DFT results

When an isolated [100] nanowire with a diameter of 2.35 nm, made of cubic Al (No. 225) (109 atoms per unit cell) is calculated with PBEsol on rescaled r2SCAN geometries (remark: this method missed its lab check on elements' work functions), the electron work function is 4.24 eV.
When an inhibitor layer of 3-hexyne (bound by hexyne → C6H9* + ½ H2) on bare TiN(100) slab (1.78 nm² slab cell, inhibitor loading 0.6 molecules/nm²) is calculated with r2SCAN+rVV10 (remark: its electronic state is in doubt), the work function φ is 2.95 eV.
When Ru(0001) slab, initially bare, with F surface coverage of 11.9 atoms per square nanometre (0.76 nm² surface cell) is calculated with r2SCAN+rVV10 (remark: this method missed its lab check on level shifts), the E$_{vac}$ − E$_F$ is 7.43 eV and the work function change relative to the unmodified surface is 2.35 eV.
When a pseudomorphic Zn overlayer on Pd(111) (3 ML thick) is calculated with r2SCAN+rVV10 (remark: the program warned about an electronic state; the slab's magnetism may be an artefact), the E$_{vac}$ − E$_F$ is 4.54 eV, the nearest-neighbour distance between first-layer atoms and substrate Pd atoms is 2.57 Å, the net atomic charge from Bader analysis, per first-layer atom is 0.23 e and the abs(m$_s$) per atom in the topmost layer, Hirshfeld partitioning is 0.01 μ_B.